Computed values

## Bi$_3$S$_4$ (C2/m)
DFT (LDA) results
DOS near E$_F$ (about ±0.2 eV): 0.272 states/eV per atom

## Nb$_2$MoAu$_2$ (I4/mmm)
hybrid DFT (HSE06) results
theoretical energy band gap: 0.0 eV

## Sr$_3$SnS$_4$ (Pm$\bar{3}$m)
DFT (r2SCAN) results
second-order elastic constant C$_{44}$: 23.11 GPa
Poisson's ratio (Voigt–Reuss–Hill average): 0.251
longitudinal wave speed c$_L$ in a polycrystal: 4.981 km s⁻¹
transverse wave speed c$_T$ in a polycrystalline solid: 2.871 km s⁻¹
Debye characteristic temperature from elastic data: 316.8 K

## ScTeCl, 2D form
DFT (LDA) results
average two-dimensional elastic modulus E$_{2D}$: 43.87 N/m

## W$_3$PtS$_6$Se$_2$ (P3m1)
r²SCAN+rVV10 results
formation energy per atom: -0.5 eV/atom

## ZnBi$_2$Te (R3m)
rev-vdW-DF2 results
G$_H$: 13.46 GPa
modulus of elasticity (Hill average): 35.14 GPa
second-order elastic constant C$_{11}$: 58.94 GPa
second-order elastic constant C$_{12}$: 25.39 GPa
second-order elastic constant C$_{13}$: 18.13 GPa
second-order elastic constant C$_{33}$: 38.48 GPa

## LiNbO3-type zinc metastannate (R3c), +0.75% isotropic strain within the (11$\bar{2}$0) plane
DFT (PBEsol) results
m$_e$*: 0.18 m₀

## Mn$_4$Pd$_3$Ni (I4/mmm)
HSE12s results
theoretical energy band gap: 0.0 eV